DFT results

HSE06 gives a (001) slab of Ca2InNbO6 (P21/c, No. 14) (top layer Ca2O2, then 2 O, from the bulk band edges) an electron affinity χ of 0.78 eV.